Computed values

We ran PBE0-D3(BJ)/SMD//B3LYP-D4 with no outer waters on C₅H₁₀NO₂S⁻ binding to [Ru(H₂O)₆]³⁺ in water to give [Ru(C₅H₁₀NO₂S)(H₂O)₃]²⁺ with release of 3 H₂O (ligand, in any protonation state: L-methioninate) (remark: the same calculation in ωB97M-V/SMD missed its lab check; the method's mean absolute error on like measurements is 8.8 log units) and found that its log stability constant (log₁₀ K) at 25 °C is 41.9.

We ran r²SCAN-D4/SMD//B3LYP-D4 with 12 explicit outer waters on the formation of [Sn(C₂H₈NO)(OH)(H₂O)₂]²⁺ from [Sn(H₂O)₅]²⁺ and C₂H₇NO with release of 2 H₂O in aqueous solution (ligand, in any protonation state: ethanolamine) (remark: the same calculation in ωB97M-V/SMD missed its lab check; the method's mean absolute error on like measurements is 1.9 log units) and found that its log stability constant (log₁₀ K) at 25 °C is 5.4.

When the aqueous-phase ligand substitution step [Fe(H₂O)₆]²⁺ + C₃H₄N₂ ⇄ [Fe(C₃H₄N₂)(H₂O)₅]²⁺ + H₂O (ligand, in any protonation state: pyrazole) is calculated with ωB97M-V/C-PCM//B3LYP-D4 with no outer waters (remark: the same calculation in ωB97M-V/SMD missed its lab check), the log stability constant (log₁₀ K) at 25 °C is 2.3.

We ran ωB97M-V/SMD//B3LYP-D4 with no outer waters on the aqueous equilibrium [Ag(H2O)5]⁺ + SO4²⁻ ⇌ [Ag(SO4)(H2O)3]⁻ + 2 H2O (ligand, in any protonation state: sulfate) (remark: this method missed its lab check; the method's mean absolute error on like measurements is 8.1 log units; a structure keeps a stray imaginary mode) and found that its log stability constant (log₁₀ K) at 25 °C is 6.2 and its standard molar Gibbs energy of reaction at 25 °C is -35.6 kJ mol⁻¹.

When the aqueous equilibrium [V(H2O)6]³⁺ + F⁻ ⇌ [VF(H2O)5]²⁺ + H2O is calculated with ωB97M-V/SMD//B3LYP-D4 with 12 explicit outer waters (remark: this method missed its lab check; the method's mean absolute error on like measurements is 1.8 log units), the log stability constant (log₁₀ K) at 25 °C is 4.2 and the standard molar Gibbs energy of reaction at 25 °C is -24.1 kJ mol⁻¹.

We ran ωB97M-V/SMD//B3LYP-D4 with 12 explicit outer waters plus a DLPNO-CCSD(T) correction found without them on [WF₆(H₂O)] + F⁻ = [WF₇]⁻ + H₂O in water (remark: the same calculation in ωB97M-V/SMD missed its lab check; the method's mean absolute error on like measurements is 2.3 log units; a species often fell apart among outer waters) and found that its log stability constant (log₁₀ K) at 25 °C is 5.9.

We ran PBE0-D3(BJ)/SMD//B3LYP-D4 with no outer waters on [Cu(H₂O)₄]⁺(aq) + C₃H₃N₂⁻(aq) ⇌ [Cu(C₃H₄N₂)(OH)](aq) + 3 H₂O (ligand, in any protonation state: pyrazole) (remark: the same calculation in ωB97M-V/SMD missed its lab check; the method's mean absolute error on like measurements is 8.8 log units) and found that its log stability constant (log₁₀ K) at 25 °C is 20.5.

When the ligand substitution [Al(H₂O)₆]³⁺ + SO₃²⁻ → [Al(HSO₃)(OH)(H₂O)₄]⁺ + H₂O in water (ligand, in any protonation state: sulfite) is calculated with PBE0-D3(BJ)/SMD//B3LYP-D4 with no outer waters (remark: the same calculation in ωB97M-V/SMD missed its lab check; the method's mean absolute error on like measurements is 8.8 log units), the log stability constant (log₁₀ K) at 25 °C is 26.6.